Computed values

According to B3LYP, Ge2Sb4SeTe7 [Pm] (+3.38% shear strain between [010] and [001]) (remark: doubtful) has a calculated minimum direct band gap of 0.838 eV. According to GW (G0W0@r²SCAN), CdIn4Se7 [C2/c] has a calculated minimum direct band gap of 1.026 eV.